At the PBEsol+D3 level, cubic RbMgCl3 (under biaxial strain of +1% in the (110) plane, other dimensions fixed) (remark: without LO-TO splitting) shows a maximum zone-center phonon frequency (no LO-TO splitting) of 280 cm⁻¹.
At the r²SCAN level, cubic Hf3N4 (remark: without LO-TO splitting) shows a maximum zone-center phonon frequency (no LO-TO splitting) of 703 cm⁻¹.
At the PET-OMat-S (machine-learned potential) level, Mn5Sn in Cmmm (remark: without LO-TO splitting) shows a maximum zone-center phonon frequency (no LO-TO splitting) of 265 cm⁻¹.
According to PET-MAD-S 1.6 (machine-learned potential), Ag1 Al2 Au1 O4 in P-6m2, hexagonal (remark: without LO-TO splitting) has a maximum zone-center phonon frequency (no LO-TO splitting) of 757 cm⁻¹.
At the r²SCAN level, RuPb in Pm-3m (on the lattice of RuSn) (remark: without LO-TO splitting) shows a maximum zone-center phonon frequency (no LO-TO splitting) of 174 cm⁻¹.
According to PET-OMat-S (machine-learned potential), Cd3 Mg2 Sc2 Zn1 in P-4m2, tetragonal (remark: without LO-TO splitting) has a maximum zone-center phonon frequency (no LO-TO splitting) of 234 cm⁻¹.
At the PBEsol level, Ge1 S2 Sr1 in R-3m, rhombohedral (remark: without LO-TO splitting) shows a maximum zone-center phonon frequency (no LO-TO splitting) of 252 cm⁻¹.
According to MACE-MPA-0 (machine-learned potential), Bi2 Ca8 N2 Se1 Te1 in Amm2, orthorhombic (remark: without LO-TO splitting) has a maximum zone-center phonon frequency (no LO-TO splitting) of 394 cm⁻¹.
According to r²SCAN, Ag2 Ge1 S1 Te2 in Cmc2_1, orthorhombic (P = 2 GPa) (remark: without LO-TO splitting) has a maximum zone-center phonon frequency (no LO-TO splitting) of 330 cm⁻¹.
According to r²SCAN, Al3 Ru2 in I4/mmm, tetragonal (biaxial ε∥ = -1.5%, (110) plane) (remark: without LO-TO splitting) has a maximum zone-center phonon frequency (no LO-TO splitting) of 435 cm⁻¹.
At the HISS level, ilmenite-type ZnSnO3 (uniaxially strained by +3.6% along [0001]) (remark: without LO-TO splitting) shows a maximum zone-center phonon frequency (no LO-TO splitting) of 670 cm⁻¹.
At the HSE06 level, N2 Zr3 in R-3m, rhombohedral (remark: without LO-TO splitting) shows a maximum zone-center phonon frequency (no LO-TO splitting) of 500 cm⁻¹.
According to HISS+SOC, Mg2HgZnSe4 in I-42m (remark: without LO-TO splitting) has a maximum zone-center phonon frequency (no LO-TO splitting) of 293 cm⁻¹.
At the MACE-MPA-0 (machine-learned potential) level, Cd1 Mg2 Zr2 in I4/mmm, tetragonal (remark: without LO-TO splitting) shows a maximum zone-center phonon frequency (no LO-TO splitting) of 218 cm⁻¹.
At the HSE06 level, Heusler ScPd2In in Fm-3m (remark: without LO-TO splitting) shows a maximum zone-center phonon frequency (no LO-TO splitting) of 210 cm⁻¹.
At the PBEsol level, O8 Pb1 Si2 Sn1 in P2/m, monoclinic (remark: without LO-TO splitting) shows a maximum zone-center phonon frequency (no LO-TO splitting) of 856 cm⁻¹.